Simulation summary

A nearest-neighbor In_Ga–Mn_Ga pair in wurtzite GaN (charge 0, spin 2, about Cs symmetry, nucleus: Ga with 4 N at 1.93 to 1.96 Å, 3.23 Å from the atom with the most spin, mean of 2 alike) was studied in PBEsol on HSE06 geometries (remark: the isotropic part lacks core polarization), where its gallium-69 contact hyperfine constant equals 23.1 MHz and its axial hyperfine coupling constant b of ⁶⁹Ga (with A∥ = a + 2b) equals 1.64 MHz.
A nearest-neighbor In_Ga–Oᵢ pair in β-Ga₂O₃ in C2/m, #12 (charge -1, spin 1/2, on the Ga site with 6 O at a mean 2.00 Å, about C1 symmetry, nucleus: Ga with 5 O at 1.85 to 2.10 Å, 2.1 Å from the atom with the most spin, mean of 2 alike) was studied in r2SCAN on HSE06 geometries (remark: this charge is never the stable one; the isotropic part lacks core polarization; in a test radical the isotropic part was over 25% off the all-electron value), where its gallium-69 contact hyperfine constant equals -72.7 MHz and its axial hyperfine coupling constant b of ⁶⁹Ga (with A∥ = a + 2b) equals -1.46 MHz.